First-principles data

rev-vdW-DF2 predicts that the elementary step acac* + CH<sub>3</sub>OH* -> Hacac* + CH<sub>3</sub>O* on the Ir(100) surface (Hacac: acetylacetone (enol), acac: acetylacetonate) (remark: close to its periodic image, so may depend on the cell's size) has a O-H distance in the transition state (breaking bond) of 1.19 Å, a O-H distance in the transition state (forming bond) of 1.28 Å, a magnitude of the transition state's imaginary frequency (rigid slab) of 815 cm-1, a net Bader charge on the adsorbate in the transition state of -0.97 e and a zero-point correction to the forward barrier of -0.13 eV.